When cyclo[CH2CH2CH2CHCH]* on Rh(111) is calculated with detailed balance with unit sticking on optB88-vdW//rev-vdW-DF2 (remark: the same calculation in rev-vdW-DF2 missed its lab check on binding energies), the log10(kd/s⁻¹) for desorption at 200 °C is 2.2, the log10(kd/s⁻¹) for desorption at 300 °C is 4.9 and the log10(kd/s⁻¹) for desorption at 400 °C is 6.7.

We ran detailed balance with unit sticking on r2SCAN+rVV10//rev-vdW-DF2 on Ir(111)-adsorbed Si(CH3)3(OC(CH3)(CHC(CH3)(O))) (remark: the same calculation in rev-vdW-DF2 missed its lab check on binding energies) and found that its log10(kd/s⁻¹) for desorption at 200 °C is -8.1, its log10(kd/s⁻¹) for desorption at 300 °C is -3.0 and its log10(kd/s⁻¹) for desorption at 400 °C is 0.5.

When ring fragment cyclo[C(C(CH2)(CH3))CHCHC(CH3)CHCH] adsorbed on the Ru(10-11) facet is calculated with detailed balance with unit sticking on rev-vdW-DF2 (remark: this method missed its lab check on binding energies), the log10(kd/s⁻¹) for desorption at 200 °C is -24.5, the log10(kd/s⁻¹) for desorption at 300 °C is -16.7 and the log10(kd/s⁻¹) for desorption at 400 °C is -11.2.

We ran detailed balance with unit sticking on r2SCAN+rVV10//rev-vdW-DF2 on Si-terminated TiSi(210) (lattice constants b < c < a) with adsorbed Si2H6 (remark: the same calculation in rev-vdW-DF2 missed its lab check on binding energies; an adsorbate has partly split) and found that its log10(kd/s⁻¹) for desorption at 200 °C is -2.8, its log10(kd/s⁻¹) for desorption at 300 °C is 0.8 and its log10(kd/s⁻¹) for desorption at 400 °C is 3.3.

When cyclo[CH2CH2CH2CH2CH2CH2CHCH] on Si-terminated IrSi(011) (axes b < a < c) is calculated with detailed balance with unit sticking on r2SCAN+rVV10//rev-vdW-DF2 (remark: the same calculation in rev-vdW-DF2 missed its lab check on binding energies), the log10(kd/s⁻¹) for desorption at 200 °C is 0.7, the log10(kd/s⁻¹) for desorption at 300 °C is 3.8 and the log10(kd/s⁻¹) for desorption at 400 °C is 5.9.

When AlH2I adsorbed on Al/Rh-terminated RhAl(110) is calculated with detailed balance with unit sticking on rev-vdW-DF2 (remark: this method missed its lab check on binding energies; a bond is so stretched that an adsorbate may be little more than its pieces; some starts fell apart, so it may be short-lived), the log10(kd/s⁻¹) for desorption at 200 °C is -17.3, the log10(kd/s⁻¹) for desorption at 300 °C is -11.5 and the log10(kd/s⁻¹) for desorption at 400 °C is -7.5.

We ran detailed balance with unit sticking on optB88-vdW//rev-vdW-DF2 on SiI2 adsorbed on Co/Si-terminated CoSi(100) (remark: the same calculation in rev-vdW-DF2 missed its lab check on binding energies; some starts fell apart, so it may be short-lived) and found that its log10(kd/s⁻¹) for desorption at 200 °C is -18.2, its log10(kd/s⁻¹) for desorption at 300 °C is -12.1 and its log10(kd/s⁻¹) for desorption at 400 °C is -7.8.

When AlCl adsorbed on Al-terminated Al3Ta(110) is calculated with detailed balance with unit sticking on r2SCAN+rVV10//rev-vdW-DF2 (remark: the same calculation in rev-vdW-DF2 missed its lab check on binding energies; some starts fell apart, so it may be short-lived), the log10(kd/s⁻¹) for desorption at 200 °C is -3.2, the log10(kd/s⁻¹) for desorption at 300 °C is 0.1 and the log10(kd/s⁻¹) for desorption at 400 °C is 2.3.

We ran detailed balance with unit sticking on rev-vdW-DF2 on C2H2 on the Si-terminated (110) surface of Mo3Si (remark: this method missed its lab check on binding energies) and found that its log10(kd/s⁻¹) for desorption at 200 °C is -6.9, its log10(kd/s⁻¹) for desorption at 300 °C is -2.8 and its log10(kd/s⁻¹) for desorption at 400 °C is 0.1.

When AlHF2 on the Al-terminated (110) surface of Al3Ti is calculated with detailed balance with unit sticking on r2SCAN+rVV10//rev-vdW-DF2 (remark: the same calculation in rev-vdW-DF2 missed its lab check on binding energies), the log10(kd/s⁻¹) for desorption at 200 °C is -4.9, the log10(kd/s⁻¹) for desorption at 300 °C is -1.1 and the log10(kd/s⁻¹) for desorption at 400 °C is 1.6.

When Al(EtCp)Cl2 adsorbed on Al/Ir-terminated IrAl(110) is calculated with detailed balance with unit sticking on optB88-vdW//rev-vdW-DF2 (remark: the same calculation in rev-vdW-DF2 missed its lab check on binding energies), the log10(kd/s⁻¹) for desorption at 200 °C is -11.7, the log10(kd/s⁻¹) for desorption at 300 °C is -6.3 and the log10(kd/s⁻¹) for desorption at 400 °C is -2.5.

When cyclo[CH2CH2CH2CH2CH2] adsorbed on W(110) is calculated with detailed balance with unit sticking on optB88-vdW//rev-vdW-DF2 (remark: the same calculation in rev-vdW-DF2 missed its lab check on binding energies), the log10(kd/s⁻¹) for desorption at 200 °C is 9.3, the log10(kd/s⁻¹) for desorption at 300 °C is 10.4 and the log10(kd/s⁻¹) for desorption at 400 °C is 11.2.

We ran detailed balance with unit sticking on rev-vdW-DF2 on Al(CH3CH(CH2)CH3)2(acac) adsorbed on Al/Co-terminated CoAl(110) (acac: acetylacetonate) (remark: this method missed its lab check on binding energies) and found that its log10(kd/s⁻¹) for desorption at 200 °C is -0.5, its log10(kd/s⁻¹) for desorption at 300 °C is 3.4 and its log10(kd/s⁻¹) for desorption at 400 °C is 6.1.

When Al(iPr-amd)(CH3)2 adsorbed on Cu(111) (iPr-amd: N,N'-diisopropylacetamidinate) is calculated with detailed balance with unit sticking on rev-vdW-DF2 (remark: this method missed its lab check on binding energies), the log10(kd/s⁻¹) for desorption at 200 °C is 8.9, the log10(kd/s⁻¹) for desorption at 300 °C is 10.6 and the log10(kd/s⁻¹) for desorption at 400 °C is 11.7.

We ran detailed balance with unit sticking on optB88-vdW//rev-vdW-DF2 on Co(acac)3 adsorbed on Si-terminated CoSi2(111) (acac: acetylacetonate) (remark: the same calculation in rev-vdW-DF2 missed its lab check on binding energies) and found that its log10(kd/s⁻¹) for desorption at 200 °C is 9.8, its log10(kd/s⁻¹) for desorption at 300 °C is 11.8 and its log10(kd/s⁻¹) for desorption at 400 °C is 13.1.

When HCOOH adsorbed on Mo(111) is calculated with detailed balance with unit sticking on optB88-vdW//rev-vdW-DF2 (remark: the same calculation in rev-vdW-DF2 missed its lab check on binding energies), the log10(kd/s⁻¹) for desorption at 200 °C is -1.5, the log10(kd/s⁻¹) for desorption at 300 °C is 1.7 and the log10(kd/s⁻¹) for desorption at 400 °C is 3.9.